Simulation summary

* Cd₂GeSe₄ (Fmm2): PBEsol+D3(BJ) (remark: doubtful: it includes the strain energy of another functional's geometry) energy relative to the I-4 order 34.33 meV/atom
* BeZnSi2As4 (C2): mBEEF (remark: doubtful: it includes the strain energy of another functional's geometry) energy relative to the I-4 order 0.425 meV/atom
* Ag₂BeGeSe₄ (Ama2): MS-PBEl (remark: doubtful: it includes the strain energy of another functional's geometry) energy relative to the I-4 order 113.4 meV/atom
* Y₂MgSe₄ (Fmm2): PET-MAD-S 1.6+D3(BJ) (machine-learned potential) (remark: doubtful: a label or description may not fit the structure that was computed) energy relative to the I-4 order -188.2 meV/atom
* ordered HgSn₀.₅Si₀.₅As₂ (Aem2): PBEsol energy relative to the I-4 order 40.38 meV/atom
* SiGeS4 (C2): HSE06 energy relative to the I-4 order 3.119 meV/atom
* Li2BeSiTe4 (Fmm2): PBEsol energy relative to the I-4 order 52.33 meV/atom
* ordered CdSn₀.₅Ge₀.₅P₂ (Aem2): HSEsol (remark: doubtful: it includes the strain energy of another functional's geometry) energy relative to the I-4 order 32.71 meV/atom
* Ag₂MgGeSe₄ (Ama2): MS1 (remark: doubtful: it includes the strain energy of another functional's geometry) energy relative to the I-4 order 9.095 meV/atom
* Cu2ZnSnS4 (Ama2): MS-B86bl (remark: doubtful: it includes the strain energy of another functional's geometry) energy relative to the I-4 order 81.83 meV/atom
* ordered Cd₂Se₀.₅S₀.₅Po (Ama2): HISS (remark: doubtful: it includes the strain energy of another functional's geometry) energy relative to the I-4 order 11.96 meV/atom
* SnCdBeO₄ (P4̄2₁m): PBE0 (remark: doubtful: it includes the strain energy of another functional's geometry) energy relative to the I-4 order 154.1 meV/atom
* ordered CdSn₀.₅Si₀.₅As₂ (Fmm2): r2SCAN energy relative to the I-4 order 47.41 meV/atom
* GaCuSiSe₄ (Aem2): PBEsol energy relative to the I-4 order 37.78 meV/atom
* Ta₂AgNaN₄ (C2), C2-type ordering: optPBE-vdW (remark: doubtful: it includes the strain energy of another functional's geometry) energy relative to the I-4 order 3.057 meV/atom
* Ga₂ZnPo₄ (Fmm2): HSE06 (remark: doubtful: it includes the strain energy of another functional's geometry) energy relative to the I-4 order 4.828 meV/atom